Computed values

Within RPBE//r²SCAN+rVV10, the etch step *TiCl + HF(g) → *TiCl-F + H (on 1 O) (HF splitting its H-F bond) on Cl-terminated rutile TiO₂(110) with terminal and bridging chlorine coverages of 2.6 and 2.6 nm⁻², respectively (1.15 nm² cell) (remark: not checked against measurements; a barrierless path may exist; a higher saddle may lie on the way; includes the strain of a crowded layer; sensitive to the slab's thickness; the saddle covers only a later part of the step; the saddle may be that of another motion) is found to have an activation energy from the adsorbed state of 0.24 eV and a TS energy relative to separated reactants of 0.01 eV.

The etch step (*NH)SiF(CH3)2 + HCl(g) → *NH2 + SiClF(CH3)2(g) (HCl breaking the last Si-N back bond) on α-cristobalite SiO2(101) with 4.9 single silanols per nm² (1.63 nm² cell) was studied in HSE06-D3(BJ)//r²SCAN+rVV10 (remark: r2SCAN+rVV10 missed its lab check on barriers; a higher saddle may lie on the way; the saddle covers only a later part of the step), where its activation energy from the adsorbed state equals 0.78 eV and its barrier height relative to the separated reactants equals 0.14 eV.

Within RPBE//r²SCAN+rVV10, the reaction N-SiH2(NHtBu)* + NH2 → N-SiH2(NH2)* + NHtBu (ligand's substitution by a radical; following N-H* + SiH2(NHtBu)2 → N-SiH2(NHtBu)* + tBuNH2; the grafted Si is bonded to one NH of the surface) on β-Si3N4(0001) with 6.0 NH2 and 6.0 NH per nm² (1.50 nm² cell) (remark: not checked against measurements; a barrierless path may exist) is found to have a highest minimum-to-saddle barrier of 0.04 eV, a transition state energy with respect to the isolated reactants of 0.17 eV, a reverse activation energy, taken as the largest rise from a minimum to a saddle point of 0.52 eV and an overall barrier height, largest energy difference between any state and a later, higher one, counting desorption of 0.17 eV.

Within r²SCAN+rVV10, the etch step (*Ge)3GeF + NH3(g) → (*Ge)3Ge(NH2) + HF(g) (NH3 replacing F) on Ge(111) terminated with one F per outermost Ge atom (1.25 nm² cell) (remark: this method missed its lab check on barriers; the saddle may be that of another motion) is found to have an energy barrier referenced to an intermediate of 0.60 eV, a TS energy relative to separated reactants of -0.25 eV, a barrier for the reverse step, starting from an intermediate of 0.21 eV and a maximum energy climb along the path through desorption, from any state to a later one of 1.08 eV.

Within RPBE//r²SCAN+rVV10, the etch step F(g) → F (on the site's own Sn), with none of the surface's bonds parted (the first reaction of F• near the Sn-Si back bond of (*Si)2SnF2; once the site has reacted with 1 F2; Sn in place of the reacting Si atom) on F-terminated Si(100)-(2×1), one F per dimer atom (1.18 nm² cell) (remark: r2SCAN+rVV10 missed its lab check on barriers; a barrierless path may exist; another bond may react more easily; its electronic state is in doubt; semilocal DFT tends to lower or remove radicals' barriers; the etchant has already bound at the start; the saddle may be that of another motion) is found to have a barrier height measured from the initial state of the reaction path of 0.02 eV and a TS energy relative to separated reactants of -2.92 eV.

Within r²SCAN+rVV10, the etch step *HfF + HF(g) → *HfF-F + H (on 1 O), where F is shared with Hf (HF splitting its H-F bond; once the site has reacted with 1 HF) on bare amorphous HfO2 (1.19 nm² cell) (remark: not checked against measurements; one patch of a glass that a learned potential made) is found to have an activation energy from the adsorbed state of 0.35 eV, a TS energy relative to separated reactants of -0.26 eV and an E_a,rev of 0.29 eV.

Within rev-vdW-DF2//r²SCAN+rVV10, the reaction OH* + H2O2 → OOH* + H2O (surface group's replacement) on hydroxylated α-Al₂O₃(0001), with 15.3 bridging OH per nm² (1.37 nm² cell) (remark: not checked against measurements; a lower path may exist; the product isn't quite the equation's) is found to have an activation energy from the adsorbed state of 2.75 eV, an E_TS relative to the separated reactants of 1.98 eV and a reverse energy barrier from the product state before desorption of 0.90 eV.

The etch step (*GeH)(*Si)2Si(OH) + HBr(g) → (*GeH)(*Si)2SiBr + H2O(g) (HBr replacing OH) on Si₀.₅Ge₀.₅(100) with Si–OH and Ge–H on every dimer, alternating between the two sides of the row (at the Si that starts bonded to O at 1.66, Si at 2.35, Si at 2.36 and Ge at 2.47 Å, whose 1.66 Å bond breaks, 1.22 nm² cell) was studied in r²SCAN+rVV10 (remark: this method missed its lab check on barriers; one random arrangement of the alloy), where its activation energy from the adsorbed state equals 0.65 eV, its barrier height relative to the separated reactants equals 0.19 eV and its backward activation energy E_a,b (adsorbed products as reference) equals 0.90 eV.

The reaction O-H* + Y(MeCp)3 → O-Y(MeCp)2* + MeCpH (first ligand exchange) on hydroxylated bixbyite Y₂O₃(111) with 3.1 bridging OH/nm² (1.94 nm² cell) was studied in rev-vdW-DF2//r²SCAN+rVV10 (remark: r2SCAN+rVV10 missed its lab check on barriers; a higher saddle may lie on the way), where its activation energy from the adsorbed state equals 0.96 eV, its transition state energy with respect to the isolated reactants equals -0.34 eV and its energy barrier of the reverse surface reaction, from adsorbed products equals 0.58 eV.

The ligand transfer O* + SOCl2 → O-SOCl* + Cl*, which hands Cl to a top Sc atom (originally bonded to 5 O) on bare bixbyite Sc2O3(111) (1.67 nm² cell) was studied in rev-vdW-DF2//r²SCAN+rVV10 (remark: not checked against measurements; the ligand ends on another atom), where its activation energy from the adsorbed state equals 0.60 eV, its TS energy relative to separated reactants equals -0.27 eV and its E_a,rev equals 2.50 eV.

Within HSE06-D3(BJ)//r²SCAN+rVV10, the reaction H2O(g) → OH* + H* (dissociative adsorption; OH goes to the In atom and H to the P atom) at two bonded surface atoms (bare In and bare P) on bare InP(110) (1.47 nm² cell) (remark: r2SCAN+rVV10 missed its lab check on barriers) is found to have an activation energy from the adsorbed state of 1.61 eV, an E_TS relative to the separated reactants of 0.68 eV and a reverse reaction barrier, measured from an intermediate of 0.21 eV.

Within ωB97M-V//r²SCAN+rVV10, the ligand transfer F* + GeCl4 → Cl* + GeFCl3, which hands Cl to a top Al atom (originally bonded to 4 F and 2 O) on amorphous AlOF (1.39 nm² cell) (remark: r2SCAN+rVV10 missed its lab check on barriers; one site of one small amorphous model; the starting site has a lower form) is found to have an activation energy from the adsorbed state of 0.92 eV, a TS energy relative to separated reactants of 0.36 eV, a transition-state energy relative to the adsorbed products of 0.97 eV and a maximum energy climb along the path through desorption, from any state to a later one of 0.99 eV.

Within r²SCAN+rVV10, the etch step *GaF + HCl(g) → *GaF-Cl + H (on 1 N) (HCl splitting its H-Cl bond) on GaN(10-10), with one F on each top Ga and one H on each top N (0.99 nm² cell) (remark: not checked against measurements) is found to have an activation energy from the adsorbed state of 2.45 eV, a barrier height relative to the separated reactants of 1.96 eV and an activation energy of the reverse reaction of 1.78 eV.

Within r²SCAN+rVV10, the reaction Al(CH3)3(g) + NH2* → NH(Al(CH3)2)* + CH4(g) (exchange with a surface group; the two bonds swap partners) at a surface In atom on otherwise clean InN(10-10) surface (a neighbouring N bears H, 1.61 nm² cell) (remark: not checked against measurements; the surface rearranged as it relaxed) is found to have an activation energy from the adsorbed state of 1.55 eV, a transition state energy with respect to the isolated reactants of -1.26 eV and an energy barrier of the reverse surface reaction, from adsorbed products of 1.59 eV.

Within rev-vdW-DF2//r²SCAN+rVV10, the etch step *NH2 + *NH → *N + NH3(g) (NH3 forming from NH2 and a neighbouring NH; once the site has reacted with 3 HCl) on bare cubic TaN(100), distorted (1.54 nm² cell) (remark: not checked against measurements; a higher saddle may lie on the way; its electronic state is in doubt; other bonds change too; the ideal slab's distortion is peculiar to this cell; the initial surface may have a lower form; the reference surface relaxed to a lower form; the saddle covers only a later part of the step) is found to have an activation energy of 1.06 eV.

Within ωB97M-V//r²SCAN+rVV10, the reaction O-H* + InMe3 → O-InMe2* + CH4 (first ligand exchange) on AlN(10-10), with one OH on each top Al and one H on each top N (0.93 nm² cell) (remark: r2SCAN+rVV10 missed its lab check on barriers) is found to have an activation energy from the adsorbed state of 0.74 eV, a transition state energy with respect to the isolated reactants of -0.24 eV, an energy barrier of the reverse surface reaction, from adsorbed products of 1.70 eV and an overall barrier height, largest energy difference between any state and a later, higher one, counting desorption of 0.74 eV.